Computed values

gaseous ZrCl2(NMe2)2, name: dichlorobis(dimethylamido)zirconium
functional: B2GP-PLYP-D3(BJ)//ωB97X-D3(BJ)
remark: not checked against measurements
vertical ionization energy: 8.56 eV
adiabatic ionization energy: 7.82 eV
adiabatic electron affinity: 0.39 eV
anion vertical detachment energy: 1.00 eV